DFT results

formula  case  functional  remark  result
HfO2/SiO2/Si0.75Ge0.25(001) (channel strained to Si)  Si atom (bonded to 1 H at 1.50 Å, 2 O at 1.63 to 1.64 Å and 1 Ge at 2.43 Å; bonded to the added H; 0.4 Å into the amorphous SiO2 from the Si0.75Ge0.25/SiO2 interface at the channel's upper face) at interstitial H (charge -1; 1.4 Å into the amorphous SiO2 from the Si0.75Ge0.25/SiO2 interface at the channel's upper face) in a stack  HSE06 ΔSCF  atoms' shifts narrowly missed their lab check; one small model of the interface; the alloy is an ordered stand-in; the frozen core made Si's shifts 12% too large in test molecules  ΔBE (Si 2p, same atom, with defect minus without) -0.33 eV
model 2 of the SiO2/Si(001) interface  Si atom (bonded to 2 O at 1.60 to 1.62 Å, 1 H at 1.65 Å and 1 Si at 2.26 Å; bonded to the added H; 0.5 Å into the amorphous SiO2 from the interface) at interstitial H (charge +1; 0.2 Å into the Si from the interface) in a stack  HSE06 ΔSCF  atoms' shifts narrowly missed their lab check; one small model of the interface; includes a wider rearrangement of the stack; atoms move off their sites; the frozen core made Si's shifts 12% too large in test molecules; includes this model's interface dipole  BE(Si 2p) − mean BE(Si 2p inside defect-free Si) 3.18 eV